bare W(110), reaction Hf(NMe2)4 → Hf(NMe2)3* + NMe2* (Hf(NMe2)4 = tetrakis(dimethylamido)hafnium) at a full inhibitor layer of chlorotrimethylsilane (bound by SiMe3Cl → SiC3H9* + Cl*; 2.0 per nm²), 1.48 nm² cell by optB88-vdW//r2SCAN+rVV10 (remark: not checked against measurements; a product has no bond to the surface, and might desorb; the inhibitors move aside, over an unknown barrier) => ΔE_rxn (separated reactants → adsorbed products) -1.28 eV
(2×1)-reconstructed Si(100) with each dimer atom capped by a single H compared with amorphous SiO2 bearing 4.1 OH/nm², initial uptake of SiH3(NSi2H6) with no inhibitor, P_prec = 10 Pa by transition-state theory on HSE06-D3(BJ)//r2SCAN+rVV10 (no better than guessing on published processes) (remark: r2SCAN+rVV10 missed its lab check on sticking probabilities; first steps on ideal surfaces, not a film's selectivity; one patch of a glass that a learned potential made; the slab has a lower form; this approach missed its lab check on selectivity) => base-10 logarithm of the ratio of uptake rates on H-passivated Si versus SiO2 at 150 °C -12.5, base-10 logarithm of the ratio of uptake rates on H-passivated Si versus SiO2 at 250 °C -9.9, base-10 logarithm of the ratio of uptake rates on H-passivated Si versus SiO2 at 350 °C -8.1
bixbyite diindium trioxide, tin–nitrogen complex (Sn(In)–N(O)), charge 0, on the In site with 6 O at 2.18 Å, atom: Sn with 1 N at 2.07 Å and 5 O at 2.12 to 2.13 Å, part of the defect by HSE06 ΔSCF on r2SCAN geometries (remark: such values missed their lab check, which had only other elements) => Sn 3d XPS chemical shift vs. Sn on the In site (q = +1) -0.75 eV
alpha-quartz silicon(IV) oxide, oxygen–hafnium complex (O(i)–Hf(Si)), charge -2, atom: O with 1 Si at 1.70 Å and 1 Hf at 2.01 Å, part of the defect by r2SCAN ΔSCF (remark: such values missed their lab check) => O 1s core-level binding energy shift from the defect-free crystal -4.40 eV, initial-state contribution to the O 1s core-level shift relative to the perfect crystal -3.49 eV, ΔEB(O 1s) due to final-state effects (vs. the pristine host) -0.91 eV
H-precovered 4H-SiC(0001) surface with bilayer steps, bare only where the reaction needs open sites, reaction SiHCl3(g) → SiHCl2* + Cl* (dissociative adsorption; SiHCl2 goes to the C atom and Cl to the Si atom) at an atom of a step's edge and a top atom bonded to it (bare C and bare Si), 2.62 nm² slab cell by r2SCAN+rVV10 (remark: this method missed its lab check on barriers; no saddle was found; the barrier from the intact adsorbed state is unknown) => ΔE‡ (from the start of the path) 0.00 eV
the reaction cyclo[CH2CH2CH2CH2CH2CH2]* → cyclo[CH2CH2CH2CH2CH2CH]* + H* on N/Ti-terminated TiN(100) by RPBE//rev-vdW-DF2 (remark: the reactant is unbound in this method, so this means little) => Ea from the adsorbed reactant 1.93 eV
HfO2 in Pca21, Al on Hf's site next to Si on Hf's site, charge -3, C1 symmetry, local vibrational mode: the highest of 2, mainly a stretch of O-Si by r²SCAN => mode kinetic energy fraction on O at 1.68 Å from the defect's Si 0.61, fraction of the mode's kinetic energy localized on the defect's Si atom 0.18, mode kinetic energy fraction on O at 1.71 Å from the defect's Si 0.03
atomic S adsorbed on bare Mo(110), coverage 0.89 per nm² by vdW-DF2 (remark: the same calculation in r2SCAN+rVV10 missed its lab check) => adsorption energy, defined as E(adsorbate/surface) − E(surface) − E(free adsorbate) -5.44 eV
CH2NH2* decomposition to CH2NH* + H* over Mo/N-terminated β-Mo2N(001) by r2SCAN+rVV10//rev-vdW-DF2 (remark: not checked against measurements; the program warned about an electronic state) => reaction energy for separately adsorbed reactants and products -0.49 eV
non-crystalline InGaZnO4, O atom (bonded to 2 In and 1 Ga; 3.11 Å from the defect) at an O vacancy (charge +2; the missing O was bonded to 1 In, 2 Ga and 1 Zn; nearest metals Ga at 2.2 Å, Ga at 2.2 Å, In at 2.3 Å, Zn at 2.7 Å and In at 3.3 Å) by HSE06 on r2SCAN geometries (remark: such values missed their lab check; a learned potential made the glass) => oxygen-17 quadrupolar coupling C_Q 6.10 MHz
hexagonal ScRuSi, after r2SCAN structural relaxation by r2SCAN + Boltzmann transport with a constant mean free path (remark: this method missed its lab check; the mean Hall coefficient's sign depends on the scattering that is assumed; so anisotropic that a polycrystal's value can lie far from the mean) => 295 K ordinary Hall coeff. (low field, B along a, − for electrons, + for holes) -1.76 ×10⁻¹⁰ m³/C, ordinary Hall resistivity per unit field ρH/B at 295 K for weak B along c (negative for electron-like conduction) -21.0 ×10⁻¹⁰ m³/C, ordinary RH at 295 K (low-field limit, directional average, negative if electron-like) -8.17 ×10⁻¹⁰ m³/C
C54 titanium disilicide, vacancy–chromium complex (v(Ti)–Cr(Ti)), at the energy minimum of the migration path by r²SCAN (remark: a rival form or path lies close; not checked against measurements) => P_min, lowest principal value of the elastic dipole tensor Pij (P > 0 for expansion) -13.6 eV, median of the three elastic dipole tensor eigenvalues (positive when the crystal tends to expand) -10.9 eV, largest principal value of the elastic dipole tensor (positive for lattice expansion) -7.3 eV
bare Ir(111), surface Ir atom (bonded to 9 Ir, and to C of the adsorbate; 0.2 Å above the adsorbate-free surface's top heavy atom; one of 2 alike) beside intact adsorbed aniline, coverage 0.98 per nm² by PBEsol ΔSCF on r2SCAN+rVV10 geometries (remark: its lab check passed, but had no case like this) => Ir 4f7/2 BE (vs. EF, one-point calibration to experiment) 60.42 eV, Ir 4f7/2 BE shift from the substrate signal -0.39 eV
clean Si(001)-(2×1) with a top layer of As, reaction P (adatom) + As (top layer) → P (top layer) + As (adatom) (an adatom's exchange into the top layer), 2.36 nm² slab cell by transition-state theory on HSE06-D3(BJ)//r2SCAN+rVV10 (remark: not checked against measurements) => log10(k/s⁻¹) at 400 °C 6.1, log10(k/s⁻¹) at 600 °C 7.6, log10(k/s⁻¹) at 800 °C 8.6, log10(k/s⁻¹) at 1000 °C 9.2
the gas-phase dissociation SbH2Ph → SbH2 + Ph by CCSD(T)//ωB97X-D3(BJ) (remark: not checked against measurements) => D_0 2.82 eV
a Ge dangling bond (backed by two Ge and one O) with added F near the interface of SiO2 on Ge(001), 0.6 Å into the Ge from interface 1 by HSE06 (remark: one site in one model; the site was built around H, so may be tight; a lower structure may be missing; not checked against measurements) => ΔE_rxn for passivation (ref. molecular F2, EF at Ge midgap, neg. = exothermic) -3.79 eV, ΔE_pass (from HF, 1/2 H2 released, EF at Ge midgap, negative if exothermic) -0.89 eV